Computed values

Task: estimate the DFT (r2SCAN) result for a substitutional Ir impurity at the W site (Ir_W) in WO3 [P-421m] (1 in 8).
Answer: substitution energy 7.76 eV

Q: What does BEEF-vdW give for Nb substituting for V (next to 4 Ti and 4 V) in TiV2Ir [F-43m] (1 in 16) (remark: doubtful: it includes the strain energy of another functional's geometry)?
A: The substitution energy is 0.20 eV.

Task: estimate the BLYP result for a substitutional Sb impurity at the As site (Sb_As) in BaPtAs2O8 [C2/m] (1 in 6) (remark: doubtful: it includes the strain energy of another functional's geometry).
Answer: substitution energy 0.49 eV

Q: What does PET-OMat-S (machine-learned potential) give for a substitutional Al impurity at the Si site (Al_Si) in ZnTiSiO5 [Cc] (1 in 4)?
A: The substitution energy is 1.64 eV.

Q: What does DFT-LDA give for a substitutional W impurity at the Zr site (W_Zr) in ZrNi4P2 [P42/mnm] (1 in 4) (remark: doubtful: it includes the strain energy of another functional's geometry)?
A: The substitution energy is 3.24 eV.

Task: estimate the DFT (r2SCAN) result for a substitutional F impurity at the Cl site (F_Cl) in LuWO4Cl [P-1] (1 in 4) (remark: doubtful: it includes the strain energy of another functional's geometry).
Answer: substitution energy -2.08 eV

Task: estimate the hybrid DFT (HSE06) result for a substitutional Hf impurity at the Mo site (Hf_Mo) (site 2 of 2) in V5Mo3 [P4/mmm] (1 in 12).
Answer: substitution energy 1.41 eV

Task: estimate the BLYP result for a substitutional Sn impurity at the Ga site (Sn_Ga) (site 2 of 3) in La2CuGa4Al3 [C222] (1 in 12) (remark: doubtful: it includes the strain energy of another functional's geometry).
Answer: substitution energy 0.89 eV

Task: estimate the DFT (PBEsol) result for a substitutional S impurity at the N site (S_N) (site 2 of 2) in beta-Ta2N (1 in 9).
Answer: substitution energy 3.08 eV

Task: estimate the DFT (r2SCAN) result for a substitutional Pt impurity at the Pd site (Pt_Pd) in Mg5Pd [P31m] (1 in 12).
Answer: substitution energy -0.60 eV

Q: What does DFT (r2SCAN) give for a substitutional Si impurity at the Ga site (Si_Ga) in La4GaSn3 [Pmm2] (1 in 4)?
A: The substitution energy is 0.01 eV.

Q: What does DFT (PBEsol) give for Ir substituting for Sn in MnSn2 [I4/mcm] (1 in 16) (remark: doubtful)?
A: The substitution energy is 1.23 eV.